[DFT-PBEsol] GaCuMg₆ in I4/mmm, No. 139: bulk modulus = 46 GPa
[rVV10] Al₃Ga₂InSe₃S₃ in P31m, No. 157: bulk modulus = 32 GPa
[DFT-PBEsol] SnCu₂S₂Se in Cmc2₁, No. 36: bulk modulus = 73 GPa
[DFT-PBEsol] TaHfSc₂O in P4/mmm, No. 123: bulk modulus = 136 GPa
[MACE-MPA-0 (machine-learned potential)] Al7Sb in P-6m2: bulk modulus = 67 GPa
[DFT-HSE06] IrCoSi₄ in R3̄m, No. 166: bulk modulus = 202 GPa
[MACE-MPA-0 (machine-learned potential)] ZnNiHf₄ in Cmmm, No. 65: bulk modulus = 112 GPa
[DFT-PBEsol] SnPbSSe in P2/m, No. 10: bulk modulus = 57 GPa